First-principles data

Within r²SCAN, a dilute solid solution of tantalum in orthorhombic ordered Ta₀.₀₆₂₅Nb₀.₉₃₇₅B (space group Cmm2) is found to have a heat of solution of the dopant of -1.02 eV, a heat of solution of the dopant at saturation of 0.00 eV, a change of volume by one atom of the dopant of -0.4 Å³ and a binding energy of the dopant with a vacancy of 0.05 eV.

A dilute solid solution of cadmium in orthorhombic niobium cadmium boride Nb₁₅CdB₁₆ (space group Cmm2) was studied in r²SCAN, where its heat of solution of the dopant equals 3.31 eV, its heat of solution of the dopant at saturation equals 3.31 eV, its change of volume by one atom of the dopant equals 2.5 Å³ and its binding energy of the dopant with a vacancy equals 0.86 eV.

Within r²SCAN, a dilute Rh solute in RhCu47Sn16 (space group Cm) is found to have a heat of solution of the dopant of -0.65 eV, a heat of solution of the dopant at saturation of 0.56 eV, a change of volume by one atom of the dopant of 1.6 Å³ and a binding energy of the dopant with a vacancy of -0.04 eV.

Within r²SCAN, a dilute Bi solute in Ta24W7Bi (space group Fm-3m) is found to have a heat of solution of the dopant of 0.99 eV, a heat of solution of the dopant at saturation of 0.99 eV and a change of volume by one atom of the dopant of 8.3 Å³.

Within r²SCAN, a dilute solid solution of gold in cubic Au-Al compound AuAl₃₁ (space group Pm3̄m) is found to have a heat of solution of the dopant of -0.47 eV, a heat of solution of the dopant at saturation of 0.98 eV, a change of volume by one atom of the dopant of 0.5 Å³ and a binding energy of the dopant with a vacancy of 0.20 eV.

Within r²SCAN, a dilute solid solution of aluminum in trigonal platinum aluminum silicide Pt₁₅AlSi₂₄ (space group P3m1) (remark: with the Al on Si) is found to have a heat of solution of the dopant of -1.19 eV, a heat of solution of the dopant at saturation of -0.07 eV, a change of volume by one atom of the dopant of 1.0 Å³ and a binding energy of the dopant with a vacancy of -0.28 eV.

A dilute solid solution of bismuth in monoclinic Nb-Ga-Bi compound Nb₁₈Ga₁₁Bi (space group C2) was studied in r²SCAN, where its heat of solution of the dopant equals 1.27 eV, its heat of solution of the dopant at saturation equals 1.44 eV, its change of volume by one atom of the dopant equals 11.2 Å³ and its binding energy of the dopant with a vacancy equals 1.19 eV.

Within r²SCAN, a dilute solid solution of indium in orthorhombic hafnium indium silicide Hf₂₄InSi₁₅ (space group Imm2) (remark: with the In on Hf) is found to have a heat of solution of the dopant of 0.61 eV, a heat of solution of the dopant at saturation of 0.65 eV, a change of volume by one atom of the dopant of -0.6 Å³ and a binding energy of the dopant with a vacancy of 0.99 eV.